Q: What does r2SCAN+U give for Rb2NiO2 in I4/mmm?
A: The phonon free energy F<sub>ph</sub>(50 K) is 38 meV per atom, the phonon free energy F<sub>ph</sub>(100 K) is 33 meV per atom, the phonon free energy F<sub>ph</sub>(200 K) is 10 meV per atom, the phonon free energy F<sub>ph</sub>(298 K) is -24 meV per atom, the phonon free energy F<sub>ph</sub>(600 K) is -166 meV per atom and the phonon free energy F<sub>ph</sub>(1000 K) is -413 meV per atom.

Q: What does r²SCAN give for Heusler Ru2MnSi in Fm-3m?
A: The phonon free energy F<sub>ph</sub>(50 K) is 43 meV per atom, the phonon free energy F<sub>ph</sub>(100 K) is 41 meV per atom, the phonon free energy F<sub>ph</sub>(200 K) is 30 meV per atom, the phonon free energy F<sub>ph</sub>(298 K) is 8 meV per atom, the phonon free energy F<sub>ph</sub>(600 K) is -98 meV per atom and the phonon free energy F<sub>ph</sub>(1000 K) is -298 meV per atom.

Q: What does r²SCAN give for AgCu<sub>3</sub>O<sub>4</sub> in #84?
A: The phonon free energy F<sub>ph</sub>(50 K) is 58 meV per atom, the phonon free energy F<sub>ph</sub>(100 K) is 55 meV per atom, the phonon free energy F<sub>ph</sub>(200 K) is 44 meV per atom, the phonon free energy F<sub>ph</sub>(298 K) is 24 meV per atom, the phonon free energy F<sub>ph</sub>(600 K) is -74 meV per atom and the phonon free energy F<sub>ph</sub>(1000 K) is -261 meV per atom.

Q: What does r2SCAN+U give for B<sub>2</sub>CoO<sub>6</sub>Sr<sub>2</sub> in #12?
A: The phonon free energy F<sub>ph</sub>(50 K) is 85 meV per atom, the phonon free energy F<sub>ph</sub>(100 K) is 84 meV per atom, the phonon free energy F<sub>ph</sub>(200 K) is 75 meV per atom, the phonon free energy F<sub>ph</sub>(298 K) is 59 meV per atom, the phonon free energy F<sub>ph</sub>(600 K) is -23 meV per atom and the phonon free energy F<sub>ph</sub>(1000 K) is -183 meV per atom.

Q: What does r2SCAN+rVV10 give for Cs<sub>2</sub>I<sub>5</sub>Li<sub>3</sub> in #12?
A: The phonon free energy F<sub>ph</sub>(50 K) is 18 meV per atom, the phonon free energy F<sub>ph</sub>(100 K) is 8 meV per atom, the phonon free energy F<sub>ph</sub>(200 K) is -27 meV per atom, the phonon free energy F<sub>ph</sub>(298 K) is -73 meV per atom, the phonon free energy F<sub>ph</sub>(600 K) is -257 meV per atom and the phonon free energy F<sub>ph</sub>(1000 K) is -562 meV per atom.

Task: estimate the r²SCAN result for potassium neodymium tungstate (KNdW<sub>2</sub>O<sub>8</sub>) in #12.
Answer: phonon free energy F<sub>ph</sub>(50 K) 67 meV per atom, phonon free energy F<sub>ph</sub>(100 K) 65 meV per atom, phonon free energy F<sub>ph</sub>(200 K) 54 meV per atom, phonon free energy F<sub>ph</sub>(298 K) 36 meV per atom, phonon free energy F<sub>ph</sub>(600 K) -57 meV per atom and phonon free energy F<sub>ph</sub>(1000 K) -234 meV per atom

Task: estimate the r²SCAN result for tristrontium uranate (Sr<sub>3</sub>UO<sub>6</sub>) in #14.
Answer: phonon free energy F<sub>ph</sub>(50 K) 50 meV per atom, phonon free energy F<sub>ph</sub>(100 K) 47 meV per atom, phonon free energy F<sub>ph</sub>(200 K) 33 meV per atom, phonon free energy F<sub>ph</sub>(298 K) 10 meV per atom, phonon free energy F<sub>ph</sub>(600 K) -98 meV per atom and phonon free energy F<sub>ph</sub>(1000 K) -300 meV per atom

Q: What does r2SCAN+U give for Ba<sub>2</sub>Cl<sub>2</sub>NiO<sub>10</sub>Te<sub>4</sub> in #2?
A: The phonon free energy F<sub>ph</sub>(50 K) is 53 meV per atom, the phonon free energy F<sub>ph</sub>(100 K) is 50 meV per atom, the phonon free energy F<sub>ph</sub>(200 K) is 35 meV per atom, the phonon free energy F<sub>ph</sub>(298 K) is 12 meV per atom, the phonon free energy F<sub>ph</sub>(600 K) is -99 meV per atom and the phonon free energy F<sub>ph</sub>(1000 K) is -302 meV per atom.

Task: estimate the r²SCAN result for BMn<sub>6</sub>Si<sub>2</sub> in #189.
Answer: phonon free energy F<sub>ph</sub>(50 K) 50 meV per atom, phonon free energy F<sub>ph</sub>(100 K) 48 meV per atom, phonon free energy F<sub>ph</sub>(200 K) 38 meV per atom, phonon free energy F<sub>ph</sub>(298 K) 19 meV per atom, phonon free energy F<sub>ph</sub>(600 K) -79 meV per atom and phonon free energy F<sub>ph</sub>(1000 K) -266 meV per atom

Task: estimate the r²SCAN result for AsCu<sub>2</sub>LiS<sub>4</sub> in #121.
Answer: phonon free energy F<sub>ph</sub>(50 K) 40 meV per atom, phonon free energy F<sub>ph</sub>(100 K) 37 meV per atom, phonon free energy F<sub>ph</sub>(200 K) 21 meV per atom, phonon free energy F<sub>ph</sub>(298 K) -4 meV per atom, phonon free energy F<sub>ph</sub>(600 K) -124 meV per atom and phonon free energy F<sub>ph</sub>(1000 K) -341 meV per atom

Q: What does r2SCAN+rVV10 give for C4H10Hg2O6P2 in P21/c?
A: The phonon free energy F<sub>ph</sub>(50 K) is 184 meV per atom, the phonon free energy F<sub>ph</sub>(100 K) is 182 meV per atom, the phonon free energy F<sub>ph</sub>(200 K) is 173 meV per atom, the phonon free energy F<sub>ph</sub>(298 K) is 161 meV per atom, the phonon free energy F<sub>ph</sub>(600 K) is 100 meV per atom and the phonon free energy F<sub>ph</sub>(1000 K) is -19 meV per atom.

Q: What does r2SCAN+rVV10 give for CsTmS2 in R-3m?
A: The phonon free energy F<sub>ph</sub>(50 K) is 28 meV per atom, the phonon free energy F<sub>ph</sub>(100 K) is 23 meV per atom, the phonon free energy F<sub>ph</sub>(200 K) is 0.0 meV per atom, the phonon free energy F<sub>ph</sub>(298 K) is -33 meV per atom, the phonon free energy F<sub>ph</sub>(600 K) is -178 meV per atom and the phonon free energy F<sub>ph</sub>(1000 K) is -430 meV per atom.